First-principles data

Within r²SCAN+rVV10, K4Li6Cd2S7 [I-4m2, tetragonal] is found to have a mass per unit volume of 2.70 g/cm³, a decomposition energy ΔEd (compound minus competing phases) of 49 meV atom⁻¹ and a cohesive energy (E_coh) of 3.27 eV/atom.
NiTa4Se3 [Pmc21] was studied in r²SCAN+rVV10, where its mass per unit volume equals 10.74 g/cm³, its cohesive energy (E_coh) equals 6.26 eV/atom and its Fermi-level density of states equals 0.35 per eV per atom.
Within r²SCAN+U, Rb2KCoF6 [P4/m] is found to have a mass per unit volume of 3.79 g/cm³ and a decomposition energy ΔEd (compound minus competing phases) of -22 meV atom⁻¹.
Mn3As [Cmcm, orthorhombic] was studied in r²SCAN, where its mass per unit volume equals 7.03 g/cm³, its decomposition energy ΔEd (compound minus competing phases) equals 157 meV atom⁻¹, its cohesive energy (E_coh) equals 3.26 eV/atom and its Fermi-level density of states equals 0.53 per eV per atom.
Within r²SCAN, NaBaVO4 [P3m1, trigonal] is found to have a mass per unit volume of 4.26 g/cm³, a decomposition energy ΔEd (compound minus competing phases) of 20 meV atom⁻¹ and a cohesive energy (E_coh) of 5.55 eV/atom.
NaCu2NbS4 [Ama2, orthorhombic] was studied in GGA-PBE, where its mass per unit volume equals 3.09 g/cm³, its decomposition energy ΔEd (compound minus competing phases) equals 20 meV atom⁻¹ and its cohesive energy (E_coh) equals 4.19 eV/atom.
KCrCl3 [Pnma, orthorhombic] was studied in r²SCAN+rVV10, where its mass per unit volume equals 2.81 g/cm³, its decomposition energy ΔEd (compound minus competing phases) equals -10 meV atom⁻¹, its cohesive energy (E_coh) equals 3.54 eV/atom and its Fermi-level density of states equals 0.17 per eV per atom.
Tl6Au5Te6 [P-1, triclinic] was studied in r²SCAN+rVV10, where its mass per unit volume equals 9.55 g/cm³, its cohesive energy (E_coh) equals 3.03 eV/atom and its Fermi-level density of states equals 0.255 per eV per atom.
ZnCr2O2Cl4 [Cm] was studied in r²SCAN+rVV10, where its mass per unit volume equals 3.30 g/cm³, its decomposition energy ΔEd (compound minus competing phases) equals 30 meV atom⁻¹ and its cohesive energy (E_coh) equals 4.07 eV/atom.
In the lab, RbClO4 (Pnma) shows a density of 3.01 g/cm³. orthorhombic RbClO4 was studied in r²SCAN+rVV10, where its mass per unit volume equals 3.21 g/cm³, its decomposition energy ΔEd (compound minus competing phases) equals 0 meV atom⁻¹ and its cohesive energy (E_coh) equals 3.06 eV/atom.
Within r²SCAN, Na2PbF4 [Fd-3m, cubic] is found to have a mass per unit volume of 4.83 g/cm³ and a cohesive energy (E_coh) of 3.92 eV/atom.
Within r²SCAN, Ti3AuH3 [Pm-3n, cubic] is found to have a mass per unit volume of 7.80 g/cm³, a decomposition energy ΔEd (compound minus competing phases) of -1 meV atom⁻¹, a cohesive energy (E_coh) of 4.01 eV/atom and a Fermi-level density of states of 0.34 per eV per atom.
KSnSb [P63mc] was studied in r²SCAN, where its mass per unit volume equals 4.20 g/cm³ and its decomposition energy ΔEd (compound minus competing phases) equals -42 meV atom⁻¹.
Sr3Ga5 [P-62m, hexagonal] was studied in r²SCAN, where its mass per unit volume equals 4.82 g/cm³, its decomposition energy ΔEd (compound minus competing phases) equals 169 meV atom⁻¹, its cohesive energy (E_coh) equals 2.86 eV/atom and its Fermi-level density of states equals 0.51 per eV per atom.
Within r²SCAN, BaCu [P6_3/mmc, hexagonal] is found to have a mass per unit volume of 4.65 g/cm³, a cohesive energy (E_coh) of 3.01 eV/atom and a Fermi-level density of states of 0.53 per eV per atom.
Within r²SCAN, CeReFeB6 [Pmmm, orthorhombic] is found to have a mass per unit volume of 8.66 g/cm³, a decomposition energy ΔEd (compound minus competing phases) of 53 meV atom⁻¹, a cohesive energy (E_coh) of 6.41 eV/atom and a Fermi-level density of states of 0.31 per eV per atom.